DFT results

r2SCAN+rVV10 run on non-crystalline Ta₃N₅, reaction Ta-N + NH3 → Ta-NH2 + H-N of one molecule with one Ta-N bond, representative Ta–N bond of 2.06 Å, attacked Ta 5-coordinated by N, leaving N bonded to 4 Ta at 100°, 112° and 134° to the bond, product state (remark: a learned potential made the glass; other bonds change too; the attacked bond doesn't fully break) finished: q_Bader(attacked Ta) = 2.60 e, Bader charge on the leaving N atom = -1.53 e, net Bader charge on the reacting molecule's N = -1.48 e, net atomic charge of the transferred H from Bader analysis = 0.38 e